At the r2SCAN + Boltzmann transport with a constant mean free path level, SrNi2Ge (P63/mmc) (r2SCAN structure) (remark: this method missed its lab check; so anisotropic that a polycrystal's value can lie far from the mean) shows a Hall carrier concentration n_H at 295 K (from the magnitude of the mean R_H) of 12.6 ×10²² cm⁻³ and a Hall mobility μ_H at 295 K per nanometer of mean free path of 0.459 cm²/Vs.
According to HSE06 (relaxed in HSE06), two H atoms trapped in an O vacancy in low-density amorphous InGaZnO4 (ρ = 4.75 g/cm³) (remark: a learned potential made the glass; not checked against measurements) has a standard deviation of the per-H reaction energy for H uptake by the vacancy from H2 gas across sites, charge state 0 when empty, 0 when filled, E_F at the conduction band minimum of 0.22 eV and a standard deviation of the per-H reaction energy for H uptake by the vacancy from H2 gas across sites, charge state +2 when empty, 0 when filled, E_F at the conduction band minimum of 0.36 eV.
According to PBEsol on HSE06 geometries, a Hf monovacancy (V_{Hf}) in baddeleyite-type HfO2 (charge -1, spin 1/2, about C1 symmetry, nucleus: O with 3 Hf at 2.06 to 2.09 Å, 2.89 Å from the atom with the most spin) (remark: the state is in doubt) has a ¹⁷O Fermi contact term of -3.70 MHz, an electron–nuclear dipolar coupling constant T for ¹⁷O (A∥ = A_iso + 2T) of -3.41 MHz, a ¹⁷O quadrupole coupling constant of 0.78 MHz and a local spin population from Voronoi analysis of 0.020 electrons.
According to PBE0-D3(BJ)//ωB97X-D3(BJ), the product complex of the gas-phase silylation MoO2(acac)2 + SiH4 → MoO2(SiH3)(acac) + Hacac (singlet; Hacac: acetylacetone (enol), acac: acetylacetonate) (remark: not checked against measurements) has a 298 K enthalpy referenced to the isolated reactants of 36.3 kJ mol⁻¹.
According to B2GP-PLYP-D3(BJ)//ωB97X-D3(BJ), the gas-phase dissociative ionization e⁻ + C6F14 → n-C4F9⁺ + C2F5 + 2 e⁻ (parent molecule: perfluorohexane) (remark: this method's mean absolute error is over its lab check's limit) has a minimum energy thermochemically required for the reaction at 0 K of 12.54 eV.
At the harmonic transition-state theory on RPBE//rev-vdW-DF2 level, the dissociation of adsorbed PH2 into adsorbed PH and H on the Al/Co-terminated CoAl(110) surface shows a log10 of the forward rate coefficient in s⁻¹ at 200 °C of 10.8, a log10 of the forward rate coefficient in s⁻¹ at 300 °C of 11.2, a log10 of the forward rate coefficient in s⁻¹ at 400 °C of 11.5 and a common logarithm of the rate constant of the back reaction in s⁻¹ per site, at 300 °C and unit coverages of 8.3.
At the r²SCAN level, C on O's site next to F on O's site in HfZrO4 (Pc) (polar orthorhombic phase, Hf and Zr in alternate (001) planes, charge -3, on the O site with 2 Hf at 2.12 to 2.24 Å and 2 Zr at 2.15 to 2.26 Å and the O site with 2 Hf at 2.04 to 2.13 Å and 1 Zr at 2.17 Å) (remark: such values missed their lab check, which had only other elements) shows a ΔE_B(Zr 3d) w.r.t. perfect bulk (initial-state approx., 1 atom, 2.5 Å from defect center) of -1.91 eV, a ΔE_B(Zr 3d) w.r.t. perfect bulk (initial-state approx., 1 atom, 3.0 Å from defect center) of -0.40 eV, a ΔE_B(Zr 3d) w.r.t. perfect bulk (initial-state approx., 1 atom, 3.7 Å from defect center) of -1.19 eV and a ΔE_B(Zr 3d) w.r.t. perfect bulk (initial-state approx., 1 atom, 4.0 Å from defect center) of -0.81 eV.
At the HSE06 + a hydrogenic model with r2SCAN's band mass level, a vanadium dopant on an In site in InN (remark: an unsure finite-size correction; less sure for a partly filled d or f shell; this method missed its lab check) shows a transition level ε(+2/+1) measured from the VBM of 0.66 eV, a transition level ε(+2/+1) measured down from the CBM of 0.02 eV, a transition level ε(+1/0) measured from the VBM of 0.68 eV and a transition level ε(+1/0) measured down from the CBM of 0.00 eV.